Calculated properties

Formula	Symmetry	Functional	Result
Li2RhF6	P42/mnm	r²SCAN	TCW -0.64 K
AgV2O6H	C2/c, no. 15	HSE06	computed band gap 3.1 eV
Tl2CaTa2O7	C2/m	r²SCAN+rVV10	ΔEf -2.7 eV/atom
Sn3AsSe2	I4/mmm, no. 139	r²SCAN+rVV10	bulk modulus K 58 GPa
USn2Cl8	C2/m, no. 12	r²SCAN+rVV10	Sn–Cl nearest-neighbor distance 2.58 Å; U–Cl nearest-neighbor distance 2.59 Å
BaLa2ZnS5	I4/mcm, no. 140	r²SCAN shifted to the HSE06 gap	ordinary refractive index at 589 nm 2.64; refractive index n in the crystallographic c direction at λ = 589 nm 2.60
Ti2RuPdSb2	I-42d, no. 122	r²SCAN	ratio of bulk to shear moduli (K/G) 2.58; longitudinal sound velocity 5.31 km s⁻¹; transverse sound velocity 2.68 km s⁻¹; mean sound speed 3.01 km s⁻¹; Debye characteristic temperature 334 K; minimum lattice thermal conductivity κ_min 0.83 W m⁻¹ K⁻¹
Pt2GaSi2	P63/mmc, no. 194	r²SCAN	450 nm reflectance 43 %; 550 nm reflectance 41 %; 633 nm reflectance 44 %; 650 nm reflectance 48 %
MgIr5	R32	r²SCAN	DOS at the Fermi level 1.17 per eV per atom
Sc4HfAg3	P4/mmm, no. 123	r²SCAN	reflectance dip wavelength 480 nm; dip reflectance 40 %
C7H7NO	P21/c, no. 14	r²SCAN+rVV10	C–H nearest-neighbor distance 1.08 Å; C–O nearest-neighbor distance 1.21 Å; nearest-neighbour C–C distance 1.37 Å; C–N nearest-neighbor distance 1.38 Å
Y3Rh5Si2	P4/mbm, no. 127	r²SCAN	principal EFG component Vzz at the Si site -1.38 ×10²¹ V/m²; silicon electric field gradient (EFG) asymmetry parameter 0.68
CsNaMgTe2	C2/m, no. 12	r²SCAN+rVV10	computed spin-orbit-corrected direct band-gap energy 2.38 eV
ordered Cs0.5Rb0.5HgF4	I-4, no. 82	r²SCAN	occupation n_2p per F atom 5.6; F 2p-band center vs. VBM (occupied states) -2.38 eV
Cu2In3	P-3m1, no. 164	r²SCAN	stiffness coefficient c11 97.2 GPa; stiffness coefficient c12 72.3 GPa; stiffness coefficient c13 57.5 GPa; stiffness coefficient c33 112 GPa; stiffness coefficient c44 12.8 GPa; stiffness coefficient c14 -13.1 GPa
Sc2ZrCo	Imm2, no. 44	r²SCAN	plasma frequency ωp 3.07 eV; rms electron group velocity at EF 3.08 ×10⁵ m/s; ρλ 17.4 ×10⁻¹⁶ Ω m²; minimum plasma frequency 2.19 eV; maximum Drude plasma frequency 3.71 eV; ρλ along the most favorable axis 13.0 ×10⁻¹⁶ Ω m²